compound, symmetry, system, theory, remark, result
Cu2S2SiTe2Zn, C2, Li-for-Zn substitution (Li(Zn)), a hydrogen-like model (on r2SCAN's band mass), a hydrogen-like estimate, "acceptor ionisation energy (EA − EV) 0.08 eV; ionization energy of the deepest defect level, measured from the nearer band edge 0.08 eV"
MnFe3Al4, Im-3m, -, GGA-PBEsol, the magnetic order is undecided, site magnetic moment (max.) 2.12 Bohr magnetons; net magnetization 0.00 T; spin polarization ratio at the Fermi energy (absolute value) 0.00 %; energy by which FM order is favored over the best competing order -3 meV per magnetic atom
hafnium zinc nitride Hf2ZnN, P63/mmc, (10-11) facet, r²SCAN, -, work function φ 3.8 eV
SmBiTe3, R3m, neutral Te vacancy, r2SCAN+rVV10, 4f moments left out, M_tot(with vacancy) − M_tot(pristine) 0.00 Bohr magnetons
ordered Mg0.6Hg0.4Te, I-4m2, -, HSE06, -, calculated energy band gap 1.4 eV
calcium lanthanum telluride CaLa3Te4, Cmmm, -, LDA, -, surface energy weighted by Wulff facet area fractions 0.52 J/m^2; relative area of the most exposed facet family in the Wulff construction 67 %; Wulff shape flatness 1.01; elongation of the Wulff shape 1.02; equilibrium morphology sphericity 0.81; energy of formation of a 5 nm nanocrystal -1.468 eV atom⁻¹
Cu2VO3(AsO4), Cm, (001) surface, r2SCAN+U+rVV10, perhaps lowered by a distortion, surface energy 1.4 J/m^2
zirconium platinum silicide ZrPtSi, Pnma, (101) facet, r²SCAN, -, surface energy 2.2 J/m^2